Y3RhPt2Al2Sn (Amm2) by r2SCAN -> mean Bader charge (Y) 1.72 e, mean Bader charge (Rh) -2.64 e, mean Bader charge (Pt) -2.32 e, mean Bader charge (Al) 1.20 e, mean Bader charge (Sn) -0.29 e
cubic GaRhNiMg (F4̄3m) by r2SCAN -> nearest neighbours (Mg–Ni) 2.58 Å, nearest neighbours (Mg–Rh) 2.58 Å, nearest neighbours (Ni–Ga) 2.58 Å
ScMg3Pt4 (Pmma) by r2SCAN -> plasma frequency 5.92 eV, rms Fermi velocity 8.48 ×10⁵ m/s, resistivity times mean free path 12.5 ×10⁻¹⁶ Ω m², lowest plasma frequency 5.11 eV, highest plasma frequency 6.38 eV, resistivity times mean free path along best axis 10.9 ×10⁻¹⁶ Ω m²
trigonal IrPdSrO₆ (P3̄1c) by r2SCAN -> Neel temperature 68 K, mean field temperature 85 K, Curie Weiss temperature 27 K, magnon bandwidth 19 meV, fastest magnon speed 4.6 km/s
tetragonal ZnNi₁₅Ti₄ (P4/mmm) by r2SCAN -> states at the Fermi level 0.25 per eV per atom
rhombohedral NpY₃Li₄Te₈ (R3̄m) by r²SCAN+rVV10 -> field gradient Vzz (Y) -0.37 ×10²¹ V/m², field gradient's asymmetry (Y) 0.69
Ti3RhIr2 (Cmmm) by r2SCAN -> electrons per atom (filled shells, Ti 3d) 2.8, band centre from the Fermi level (filled shells, Ti 3d) -2.77 eV, electrons per atom (filled shells, Rh 4d) 8.3, band centre from the Fermi level (filled shells, Rh 4d) -3.37 eV, electrons per atom (filled shells, Ir 5d) 8.0, band centre from the Fermi level (filled shells, Ir 5d) -3.70 eV
hexagonal In₄Rh₂Sc₃ (P6̄) by r2SCAN -> wavelength (dip in reflectance) 400 nm, reflectance (dip in reflectance) 47 %